DFT-PBEsol run on Pb2SnTe4Zn in P4mm, #99 finished: lowest zone-centre optic mode frequency (negative when imaginary) = -94.13 1/cm
DFT-PBEsol run on Cs3F4Tl in R3m, #160, -2% biaxial strain in the (0001) plane finished: lowest zone-centre optic mode frequency (negative when imaginary) = 33.93 1/cm